Simulation summary

When CoCp(CO)2 adsorbed on Si-terminated CoSi2(111) precovered with 5.4 CH3 per nm² (1.49 nm² cell) is calculated with rev-vdW-DF2 (remark: the surface itself rearranges), the longest C-C bond length within the adsorbate is 1.52 Å and the longest C-O bond length within the adsorbate is 1.29 Å.